Calculated properties

Within r2SCAN+rVV10//rev-vdW-DF2, SiI2 on Si-terminated HfSi(210) (b < c < a setting) (remark: the same calculation in rev-vdW-DF2 missed its lab check on binding energies) is found to have a harmonic-oscillator adsorption free energy at 10 Pa, 200 °C of -2.10 eV, a harmonic-oscillator adsorption free energy at 10 Pa, 300 °C of -1.83 eV and a harmonic-oscillator adsorption free energy at 10 Pa, 400 °C of -1.57 eV.